At the scalar-relativistic r2SCAN level, an isolated neutral K–K atom pair (lowest electronic state found, unrestricted calculation) shows a net number of unpaired spins (0.25 Å apart) of 2, a net number of unpaired spins (0.3 Å apart) of 2, a net number of unpaired spins (0.35 Å apart) of 0.00, a net number of unpaired spins (0.4 Å apart) of 0.00, a net number of unpaired spins (0.45 Å apart) of 0.00 and a net number of unpaired spins (0.7 Å apart) of 0.00. At the scalar-relativistic ωB97M-V level, an isolated pair of neutral Ta and Re atoms (lowest electronic state found, spin-unrestricted) (remark: unlike r2SCAN's) shows a net number of unpaired spins (0.6 Å apart) of 0.00, a net number of unpaired spins (0.7 Å apart) of 0.00 and a net number of unpaired spins (2 Å apart) of 2.